Calculated properties

With DFT-PBEsol, we obtain for monoclinic GeHfSn2Si2N8 in Pm (remark: doubtful) a formation energy from the elements of -0.51 eV atom⁻¹.
With DFT-PBEsol, we obtain for alpha-sodium azide a total (electronic + ionic) dielectric constant of 4.9. Experimentally, NaN3 (R-3m) has a static permittivity of 6.4.
Calculations on a Sc_Hf center in orthorhombic HfPdSi in Pnma (x_Sc = 12.5%) with DFT-PBEsol yield an a-axis lattice constant of 6.523 angstrom, a cell parameter along the b axis of 3.849 angstrom, a unit-cell parameter c of 7.535 angstrom, an average bond length at the dopant site (15 nearest neighbors) of 3.025 angstrom and an atomic volume change ΔΩ/Ω0 of 0.205 %.
With DFT-r2SCAN, we obtain for As substituting for Si in Nb4CoSi in P4/mcc (1 in 4) a N(E) within ~0.4 eV of EF of 0.807 states/eV per atom.
Calculations on an isolated sheet of trigonal H2CdO2 in P-3m1 (number of layers: 2) with PBEsol+D3(BJ) (remark: doubtful) yield a harmonic mean of the directional hole effective masses of 1.078 m0.
Calculations on TiSTe in P3m1 with PBE+D3(BJ) yield a N(E) within ~0.4 eV of EF of 0.438 states/eV per atom.
With PET-OMat-S+D3(BJ) (machine-learned potential), we obtain for triclinic Cs2Ga2TeS3 in P1 a compression modulus of 16 GPa.
With DFT-PBEsol, we obtain for a L12 Fe3Pt(1 1 1) slab (d_slab = 4.2 Å) a γ_surf of 2.26 J/m2.
With DFT-PBE, we obtain for orthorhombic Fe3Pd in Cmmm an a-axis lattice constant of 3.023 angstrom, a cell parameter along the b axis of 4.196 angstrom, a unit-cell parameter c of 8.150 angstrom, a mass per unit volume of 8.800 g/cm^3, an avg. NN distance rNN of 2.487 angstrom and a smallest interatomic separation of 2.455 angstrom.
Calculations on a (0001) slab of low quartz (silicon dioxide) (d_slab = 5.5 Å) with DFT-PBEsol yield an E_vac − E_CBM of 4.74 eV. When SiO2 (phase not stated) is measured, the electron affinity is 0.9 eV.
Calculations on a rhombohedral YTaC2(11-20) slab in R-3m (d_slab = 6.5 Å) with DFT (LDA) yield a WF of 3.32 eV.
Calculations on an orthorhombic Hg5S2Se2Te(1 0 0) slab in Imm2 (d_slab = 6.5 Å) with DFT-PBEsol yield an E_vac − E_VBM of 5.11 eV.
With DFT-PBE, we obtain for a Sn_Sb center in aluminium antimonide (1/16 substitution) (remark: doubtful: it includes the strain energy of another functional's geometry) a substitutional energy of 1.13 eV.
Calculations on a N_O center (site 4 of 4) in monoclinic sodium phosphate dibasic in P2_1 (1/16 substitution) with SevenNet-l3i5 (machine-learned potential) yield a substitutional energy of 5.15 eV.
Calculations on the (10-10) surface of Mo3CrN4 in P-3m1 (4.9 Å film) with DFT-PBE (remark: doubtful) yield a WF of 4.80 eV.
Calculations on a tetragonal NbCrN(1 0 0) slab in P4/nmm (d_slab = 4.5 Å) with RPBE (remark: doubtful: it includes the strain energy of another functional's geometry) yield a γ_surf of 2.97 J/m2.